DFT results

HSE06 ΔSCF on r²SCAN+rVV10 geometries gives an N atom (in C6H18N3Zr; bonded to 2 C and Zr; one of 2 alike) of the adsorbed product of the step O-H* + Zr(NMe2)4 → O-Zr(NMe2)3* + HNMe2 on (-111) face of monoclinic-phase HfO2 hydroxylated to 2.3 terminal and 2.3 bridging OH nm⁻² with 2.3 coadsorbed H2O nm⁻² (coverage = 0.76/nm2) (remark: not checked against measurements; the product may have lower forms) a N 1s CLS (reference: N coordinated to 2 C and 1 Zr in a free Zr(NMe2)4 molecule) of -0.31 eV. r2SCAN meta-GGA gives a Zn atom (bonded to 4 O; 3.64 Å from the defect) at an O vacancy holding one H (charge +1; as H on metal; the missing O was bonded to 1 In, 1 Ga and 1 Zn; nearest metals Ga at 2.1 Å, Zn at 2.1 Å, In at 2.7 Å, Ga at 2.7 Å and Zn at 3.1 Å) in amorphous phase of In-Ga-Zn-O with 1:4:1 cation stoichiometry (remark: such values missed their lab check; a learned potential made the glass) a ⁶⁷Zn quadrupole coupling C_Q (eQV_zz/h) of 21.8 MHz and a quadrupolar asymmetry parameter ηQ of 0.77. DFT (PBEsol) gives B at the Σ11 (332) symmetric tilt grain boundary about [1-10] in bcc W (areal solute density 1/0.94 nm⁻²) (remark: only its sign in r2SCAN was checked against measurements) an effect of solute on work of separation, per solute atom, Rice-Wang (positive = cohesion-enhancing, negative = embrittling), ground-state solute site on either fracture surface of 0.44 eV. r²SCAN+rVV10 gives the band of the symmetric C-H stretch of CH2 bonded to two C (mixed with the symmetric C-H stretch of CH3 bonded to C; one mode per cell) at the reacting site before the step O-H* + O-Si(nPr)Cl2* → (O)2Si(nPr)Cl* + HCl (earlier: Si(nPr)Cl3 binds at O-H and loses Cl as HCl) on amorphous SiO2 with 4.1 OH/nm² (cell area 1.5 nm²) (remark: one small patch, and a learned potential made the glass) a mean length of the bonds involved in the stretch of 1.096 Å, a Cartesian interatomic force constant along the bond of 28.8 eV/Å² and a share of the assigned vibration in the band of 67 %.